Crystal; Symmetry; Theory; States at the Fermi level per eV per atom of its element (Y 4d); States at the Fermi level per eV per atom of its element (Co 3d); States at the Fermi level per eV per atom of its element (As 4s); States at the Fermi level per eV per atom of its element (As 4p)
tetragonal YCoAs₂; P4/nmm; r2SCAN; 0.55; 0.81; 0.027; 0.30